Calculated properties

substitutional C on the Si site near the SiO₂/4H-SiC(11̄00) interface, 0.3 Å into the amorphous SiO2 from interface 1, at a site bonded to 1 C + 3 O by HSE06 (remark: one site in one model; one charge is only metastable; this method missed its lab check; includes rebonding) => total mass-weighted displacement, +2/0 4.0 amu^½ Å
bare monoclinic HfO2(-111), C atom (bonded to 3 H and C; one of 2 alike) of intact adsorbed Ru(EtCp)2, coverage 0.76 per nm² by PBEsol ΔSCF on r2SCAN+rVV10 geometries (remark: not checked against measurements) => core-level C 1s binding-energy shift (relative to C bonded to 3 H and C in gaseous Ru(EtCp)2) -0.01 eV
aqueous hydrolysis intermediate for Si-O bond scission in the SiO₂ model cluster Si(OH)₂F-OSiH₃ by H2O, no further explicit waters, etchant at 1 mol/L, associative path; at this point: adduct by B3LYP-D4/C-PCM => Si–O_LG distance (LG: leaving group) 1.640 Å
Ru(acac)3* → Ru(acac)2* + acac* on H-precovered Ru(101̄5) (8.9 H/nm²), 1.69 nm² cell, acac: acetylacetonate by RPBE//rev-vdW-DF2 (remark: the reactant is unbound in this method, so this means little) => forward activation barrier from the adsorbed reactant 0.32 eV
hydroxylated m-ZrO₂(001) with 7.5 bridging OH/nm², band of the bend of OH bonded to two Zr (the 2nd highest in wavenumber of 4 such; one mode per cell) at the reacting site after the step O-H* + MoO2Cl2 → O-MoO2Cl* + HCl, 1.1 nm² cell by rev-vdW-DF2 (remark: such values missed their lab check in r2SCAN+rVV10; the product may have lower forms) => ω_harm 1069 cm-1
interstitial H near the interface of Al2O3 on 4H-SiC(0001), 0.4 Å into the amorphous Al2O3 from interface 2, the C face, (000-1), of 4H-SiC against Al2O3, bonded to 1 C at charge +1, bonded to 1 C at charge -1 by HSE06 (remark: one site in one model) => net spin magnetic moment in charge state -1 0.00 Bohr magnetons, H–C bond length, the shortest bond of the H atom, in charge state -1 1.094 Å, IAO atomic charge of H for the defect in charge state -1 0.18 e
gaseous FeF(CO)3, name: tricarbonylfluoroiron by G0W0@ωB97X-D3(BJ)//ωB97X-D3(BJ) (remark: not checked against measurements; a ground state's spin is unsure) => electron binding energy of occupied level 13, numbered downward from the highest with degenerate levels taken together 19.9 eV, electron binding energy of occupied level 14, numbered downward from the highest with degenerate levels taken together 20.0 eV, electron binding energy of occupied level 15, numbered downward from the highest with degenerate levels taken together 33.1 eV, electron binding energy of occupied level 16, numbered downward from the highest with degenerate levels taken together 36.0 eV
amorphous In-Ga-Zn-O (In:Ga:Zn = 2:3:1), O atom (bonded to 1 In and 2 Ga; 3.26 Å from the defect) at an O vacancy (charge 0; the missing O was bonded to 2 Ga and 1 Zn; nearest metals Ga at 1.5 Å, Zn at 1.8 Å, In at 2.5 Å, Ga at 3.0 Å and Zn at 3.2 Å) by r2SCAN (remark: such values missed their lab check; a learned potential made the glass) => ¹⁷O quadrupole coupling constant (C_Q) 4.12 MHz, asymmetry parameter η of the electric field gradient tensor 0.71
monoclinic HfO2(001) between Ti3AlC(001) electrodes, Al atom (bonded to 1 O at 1.90 Å and 5 Ti at 2.76 to 3.14 Å; 2.7 Å from the defect's centre; in the electrode's outer plane) at a Ti vacancy (in the electrode's outer plane) in a stack by LAK ΔSCF on r2SCAN geometries (remark: atoms' shifts narrowly missed their lab check; one small model of the interface; atoms move off their sites; the stack's own moments are left out; the frozen core made Al's shifts 12% off in test molecules) => Al 2p core-level shift relative to the mean binding energy inside the defect-free electrode 0.84 eV
initially bare Mo(110), then modified (added Br: 3.6 per nm²), recoil ejection of Br from the surface, kick along the outward normal to the Br atom, which has 3 Br-Mo bonds to the surface and is outermost, 0.84 nm² cell at 0 K, one trajectory after a recoil of 4.458 eV by r2SCAN molecular dynamics => magnetisation integrated within the Br's atomic spheres at t = 16.5 fs 0.00 Bohr magnetons, magnetisation integrated within the Br's atomic spheres at t = 35.34 fs 0.00 Bohr magnetons, magnetisation integrated within the Br's atomic spheres at t = 53.53 fs 0.00 Bohr magnetons, magnetisation integrated within the Br's atomic spheres at t = 79.4 fs 0.00 Bohr magnetons, magnetisation integrated within the Br's atomic spheres at t = 110.61 fs 0.00 Bohr magnetons, magnetisation integrated within the Br's atomic spheres at t = 140.23 fs 0.00 Bohr magnetons
the gas-phase protolysis W(OH)Cl5 + H2O → W(OH)2Cl4 + HCl by PW6B95-D3(BJ)//ωB97X-D3(BJ) (remark: the same calculation in ωB97M-V missed its lab check on activation energies) => enthalpic barrier at 298 K from infinitely separated reactants along the singlet reaction path 66.5 kJ/mol
MoOBr* dissociation to MoBr* and O* on Mo/Si-terminated t-MoSi₂(110) by rev-vdW-DF2 (remark: this method missed its lab check; the saddle has no imaginary mode on a rigid slab) => forward activation barrier from the adsorbed reactant 1.27 eV
Sn on Ga's site with added H near the interface of amorphous SiO2 on β-Ga2O3(-201), 2.6 Å into the β-Ga2O3 from interface 1 by r2SCAN (remark: one site in one model; a metastable level in HSE06; includes a wider rearrangement of the stack; its depth differs with its charge; the same calculation in HSE06 missed its lab check) => charge transition level (CTL) +1/0 with the β-Ga₂O₃ VBM set to zero 2.69 eV
aqueous cleavage of the Si-Si bond of Si(OH)3-SiH2CH3 (a cluster model of carbon-doped silicon) by F⁻, 3 further explicit waters, etchant at 1 mol/L, an alternative to the lowest path found, associative path by r2SCAN-D4/SMD//B3LYP-D4 (remark: this method missed its lab check) => maximum Gibbs energy rise from the reactants or any minimum to a later transition state at 25 °C 74.6 kJ/mol
otherwise H-terminated Si(001)-(2×1) with rebonded SB steps, reaction C2H4(g) → C2H4* (addition to dangling bonds; one C atom bonds to each site) at the two atoms of the upper terrace's last dimer (bare Si and bare Si), 4.73 nm² cell by HSE06-D3(BJ)//r2SCAN+rVV10 with a ωB97M-V cluster correction (remark: not checked against measurements) => E_ads before reaction (negative = bound) -0.50 eV, energy of reaction, from isolated reactants to product -2.44 eV
MgZnO₂, Pmc2₁ phase, with 12.5% of Zn replaced by Al (2.6 × 10^21 cm^-3), ordered alloy, periodic array of neutral dopants, at the undoped r2SCAN lattice, no spin-orbit coupling by r2SCAN (remark: the same calculation in HSE06 missed its lab check) => optical (conductivity) effective mass of electrons in the a direction (undoped host, RBA, same carrier density) 0.591 m_0, rigid-band electron optical mass along [010] of the dopant-free host at the same carrier concentration 0.612 m_0, c-axis optical effective mass of the undoped host at the same electron density in the rigid-band approximation 0.599 m_0
interstitial H₂ molecule in a-GaZnO with Ga:Zn = 1:5, mean over sites beside voids by HSE06 (relaxed in HSE06) + transition-state theory with r2SCAN prefactors (remark: a learned potential made the glass; not checked against measurements) => log10(Γ/s⁻¹) for H₂ site-to-site hopping via the lowest barrier, q = 0, T = 100 °C 0.3, log10(Γ/s⁻¹) for H₂ site-to-site hopping via the lowest barrier, q = 0, T = 250 °C 3.7, log10(Γ/s⁻¹) for H₂ site-to-site hopping via the lowest barrier, q = 0, T = 400 °C 5.6
NbAl3 (I4/mmm), W migration by the vacancy mechanism, starting from W on Al's site and a vacancy of Al, whose lowest pair has W moved to Nb's site by optB86b-vdW on r2SCAN geometries (remark: the same calculation in r2SCAN missed its lab check; an upper bound) => Q at fixed vacancy concentration 0.54 eV
periclase (MgO), nearest-neighbor Ti_Mg–N_O pair, in its lowest form at each charge by HSE06 (remark: not checked against measurements) => acceptor ionization energy (0/-1) 6.11 eV, pressure coefficient of the (0/-1) transition level relative to the valence band maximum 26 meV/GPa, pressure coefficient of the (0/-1) transition level relative to the conduction band, as depth below the CBM 39 meV/GPa
near-interface V_O, SiO₂ on the polar faces of Al₀.₂₅Ga₀.₇₅N, 3.0 Å into the amorphous SiO2 from interface 1, the metal face, (0001), of Al0.25Ga0.75N against SiO2, total charge 0, reaction: Si-Si + a free H atom → Si• + H-Si, or a bridge of H by HISS (remark: one path at one site in one model; not checked against measurements) => initial-state energy vs. neutral site plus a gas-phase H atom 0.04 eV, transition-state energy with respect to the separated neutral site and free H atom 0.28 eV, E_fin relative to the isolated neutral site and a free H atom -0.54 eV
(001)-oriented monoclinic HfO₂ on amorphous SiO₂, Hf atom (bonded to 6 O at 2.04 to 2.17 Å; 2.1 Å from the defect's centre; 1.6 Å into the monoclinic HfO2 from the interface) at an O vacancy (charge +2; 3.4 Å into the monoclinic HfO2 from the interface) in a stack by PBEsol ΔSCF on HSE06 geometries (remark: atoms' shifts narrowly missed their lab check; one small model of the interface; atoms move off their sites; the defect has rebonded away from its first site; the frozen core made Hf's shifts 21% too large in test molecules) => change in the same atom's Hf 4f binding energy on introducing the defect 1.04 eV, initial-state part of the defect-induced Hf 4f BE shift (same atom, with vs. without the defect) 1.09 eV, Hf 4f ΔBE, final-state part (with defect minus without, same atom) -0.05 eV
surface reaction SiCl₄* → SiCl₃* + Cl* over CoSi(100) (Co/Si termination) at a Me-amd coverage of 3.2 per nm², 1.56 nm² cell, Me-amd: N,N'-dimethylacetamidinate by harmonic transition-state theory on optB88-vdW//rev-vdW-DF2 (remark: the same calculation in rev-vdW-DF2 missed its lab check on clean surfaces' barriers; the layer has a lower arrangement that the search missed; the barrier may be too low, as DFT didn't follow the whole path; a lower path may have been missed; may be too fast, as any rise to the separated fragments isn't counted) => log₁₀ of the forward rate constant kf (s⁻¹) at 200 °C 9.4, log₁₀ of the forward rate constant kf (s⁻¹) at 300 °C 10.0, log₁₀ of the forward rate constant kf (s⁻¹) at 400 °C 10.5
a-SiO₂ with 4.1 F atoms/nm², etch step (*O)2SiF2 + CF4(g) → (*O)SiF3 + *OCF3 (CF4 breaking the Si-O back bond; once the site has reacted with 1 HF), at the Si that starts bonded to F at 1.56, F at 1.57, O at 1.60 and O at 1.60 Å, whose 1.60 Å bond breaks, 1.45 nm² cell by transition-state theory on r2SCAN+rVV10 (remark: this method missed its lab check on barriers; one patch of a glass that a learned potential made; one site of one small amorphous model; the surface is metastable, as it has a lower form) => common logarithm of the rate in s⁻¹ per empty site for crossing the barrier from the gas at 1 Torr and 25 °C -46.2, common logarithm of the rate in s⁻¹ per empty site for crossing the barrier from the gas at 1 Torr and 250 °C -25.6, common logarithm of the rate in s⁻¹ per empty site for crossing the barrier from the gas at 1 Torr and 600 °C -14.4, common logarithm of the rate coefficient in s⁻¹ for crossing the barrier from the adsorbed state at 25 °C -40.5, common logarithm of the rate coefficient in s⁻¹ for crossing the barrier from the adsorbed state at 250 °C -18.1, common logarithm of the rate coefficient in s⁻¹ for crossing the barrier from the adsorbed state at 600 °C -6.1
Al₂SiO₅ (amorphous), reaction Al-O + HCl → Al-Cl + H-O of one molecule with one Al-O bond, at one 1.81 Å bond picked as typical, with the attacked Al bonded to 4 O, and the leaving O to 1 Si and 2 Al at angles of 112° and 122° to the bond by transition-state theory on r2SCAN+rVV10 (remark: not checked against measurements; a learned potential made the glass; other bonds change too; includes the molecule's move from another atom, where it may react more easily; no tunnelling or back reaction) => base-10 logarithm of the ZPE-inclusive rate prefactor in s⁻¹ at 25 °C 13.4, base-10 logarithm of the ZPE-inclusive rate prefactor in s⁻¹ at 400 °C 12.9, base-10 logarithm of the ZPE-inclusive rate prefactor in s⁻¹ at 900 °C 12.8